First-principles data

Compound, Case, Theory, Remark, "Electron binding energy of occupied level 5, numbered downward from the highest with degenerate levels taken together [eV]"
gaseous P(O)H, name: hydridooxophosphorus, G0W0@ωB97X-D3(BJ)//ωB97X-D3(BJ), not checked against measurements, 31.1